Calculated properties

compound & symmetry & system & functional & E$_{form}$ [eV] \\
\hline
ordered Ge$_{1.5}$Si$_{1.5}$N$_4$ & C2 & neutral germanium vacancy ($\mathrm{V_{Ge}}$) (site 2 of 2), 28-atom supercell, referenced to the pure elements & GGA-PBEsol & 8.67 \\
rocksalt NbC & - & neutral nitrogen interstitial ($\mathrm{N_{i}}$), 32-atom supercell, referenced to the pure elements & GGA-PBE & 3.64 \\
K$_2$NiF$_4$ & Fmmm & neutral fluorine vacancy ($\mathrm{V_{F}}$) (next to 1 Ni), 28-atom supercell, referenced to the pure elements & GGA-PBEsol & 4.68 \\
ScInO$_3$ & R$\bar{3}$ & neutral indium vacancy ($\mathrm{V_{In}}$), 40-atom supercell, referenced to the pure elements & r2SCAN meta-GGA & 9.07 \\